Calculated properties

Task: estimate the MEAM (force field) result for intermetallic Co₄Cu [Immm].
Answer: lowest optical phonon at the zone centre (negative if imaginary) 121.5 cm⁻¹

Task: estimate the r²SCAN+rVV10 result for the indium gallium selenide InGaSe₃ [R3m].
Answer: lowest optical phonon at the zone centre (negative if imaginary) 38.29 cm⁻¹

Q: What does PBEsol give for intermetallic NbMo₂ [P3̄m1]?
A: The lowest optical phonon at the zone centre (negative if imaginary) is 102.2 cm⁻¹.

Task: estimate the PBE result for ordered Ba₀.₅Ca₀.₅Ga₂P₂ [P3̄m1].
Answer: lowest optical phonon at the zone centre (negative if imaginary) 49.27 cm⁻¹

Task: estimate the PBE result for AuCuSn8 [C222].
Answer: lowest optical phonon at the zone centre (negative if imaginary) 30.21 cm⁻¹

Task: estimate the PET-OMat-S (machine-learned potential) result for ordered TiPtGe₀.₅Si₀.₅ [R3m].
Answer: lowest optical phonon at the zone centre (negative if imaginary) 80.61 cm⁻¹

Q: What does MACE-MPA-0 (machine-learned potential) give for RbFe2Bi2 [I4/mmm]?
A: The lowest optical phonon at the zone centre (negative if imaginary) is 38.80 cm⁻¹.

Q: What does LDA give for Pb₂SnSe₂Te [I4/mmm]?
A: The lowest optical phonon at the zone centre (negative if imaginary) is 24.36 cm⁻¹.